First-principles data

At the DFT-PBE level, Si5C2Ge3 (C2) shows a lattice constant a of 11.39 Å, a lattice constant b of 5.157 Å and a lattice constant c of 8.055 Å.
At the DFT-PBEsol level, an In_{Sb} center in rock salt tin antimonide (1 of 16 replaced) shows a lattice constant a of 6.088 Å, a mean distance from the doped site to its 6 nearest neighbours of 3.062 Å and a change in volume per atom of -0.101 %.
According to DFT-PBEsol, GaB3As3Sb (Pmm2) has a lattice constant a of 3.589 Å, a lattice constant b of 3.597 Å and a lattice constant c of 10.38 Å.
According to DFT-PBE, a Ni_{Al} center in gallium aluminum phosphide (GaAlP2) (R3m) (1 of 7 replaced) has a lattice constant a of 3.877 Å, a lattice constant c of 18.98 Å, a mean distance from the doped site to its 4 nearest neighbours of 2.264 Å and a change in volume per atom of -1.328 %.
According to DFT-PBEsol, V substituting for Nb in TaNb2N3 (P-6m2) (under +1.5% of biaxial strain in the (0001) plane, 1 in 8) has a lattice constant a of 2.975 Å, a lattice constant c of 8.477 Å, a mean distance from the doped site to its 6 nearest neighbours of 2.197 Å and a change in volume per atom of -0.771 %.
According to DFT-PBE, titanium niobium nitride (Ti2NbN3) (C2/m) has a lattice constant a of 13.26 Å, a lattice constant b of 3.039 Å, a lattice constant c of 6.119 Å, a density of 6.380 g/cm³, a mean distance to the nearest neighbour of 2.118 Å and a β of the conventional cell of 103.1 °.
At the DFT-PBEsol level, iridium sesquiselenide (Pbcn) shows a lattice constant a of 8.871 Å, a lattice constant b of 6.311 Å, a lattice constant c of 6.438 Å, a density of 11.45 g/cm³, a mean distance to the nearest neighbour of 2.444 Å and a shortest distance between two atoms of 2.432 Å.
According to DFT (LDA), digallium trisulfide (Imm2) has a lattice constant a of 3.627 Å, a lattice constant b of 10.91 Å, a lattice constant c of 5.202 Å, a density of 3.801 g/cm³, a mean distance to the nearest neighbour of 2.251 Å and a shortest distance between two atoms of 2.212 Å. When Ga2S3 (β) is measured, the density is 3.63 g/cm³ (300 K).